Ba5Mg19Si12 [P-62m]
functional: DFT-r2SCAN
DOS at the Fermi level: 0.033 per eV per atom

Cu3GeO4 [Pmn21]
functional: r2SCAN+U
DOS at the Fermi level: 0.083 per eV per atom

BiInSe2 [C2/m]
functional: r2SCAN+rVV10
DOS at the Fermi level: 0.022 per eV per atom

Pt4Cu3Al2 [P-3m1]
functional: DFT-r2SCAN
DOS at the Fermi level: 0.20 per eV per atom

Hf4InAsN2 [P-6m2]
functional: DFT-r2SCAN
DOS at the Fermi level: 0.32 per eV per atom

LaScPt2 [Amm2]
functional: DFT-r2SCAN
DOS at the Fermi level: 0.63 per eV per atom

Ti2Mn3Co [R-3m]
functional: DFT-r2SCAN
DOS at the Fermi level: 0.72 per eV per atom

Pd4Te3Se2 [C2/m]
functional: DFT-r2SCAN
DOS at the Fermi level: 0.42 per eV per atom